First-principles data

1. PH3 adsorbed on the clean α-Al2O3(1-102) surface, coverage 0.82 per nm², intact: r2SCAN+rVV10 shortest bond length between an P atom of the adsorbate and an Al atom of the surface 2.52 angstrom, maximum adsorption-induced P–H bond length change -0.012 angstrom